Crystal  Case  Theory  Remark  E_seg vs. substitutional solute in bulk Cu (E_seg < 0: segregation favored) [eV]
Br impurity at the Σ5 (310)[001] symmetric tilt grain boundary in face-centered cubic Cu  solute swapped for a Cu atom 1.6 Å from the plane of the boundary, one per 0.81 nm² of boundary area  DFT (r2SCAN)  this method missed its lab check  -0.66